r²SCAN gives Ni9PdAl2 (P4/mmm) a resistivity–mean free path product along the worst axis of 14.0 ×10⁻¹⁶ Ω m² and a spin polarization P of the electric current of 45 %.
r²SCAN predicts that monoclinic Ga₃Pt₂Sc₂Si (#8) has a NN Pt–Si separation of 2.45 Å, a NN Ga–Si separation of 2.53 Å, a NN Pt–Ga separation of 2.55 Å and a NN Sc–Pt separation of 2.76 Å.
r²SCAN gives AlS (Pnnm) an electron effective mass along c of 0.70 m₀, a m_e* along a of 1.8 m₀ and a conduction-band effective mass along b of 4.0 m₀.
r²SCAN predicts that orthorhombic Pt₇Ni₅ (#65) has an occupation n_3d per Ni atom of 8.7, an occupied Ni 3d band center relative to the Fermi level of -2.16 eV, an occupation n_5d per Pt atom of 9.0 and an occupied Pt 5d band center relative to the Fermi level of -3.58 eV.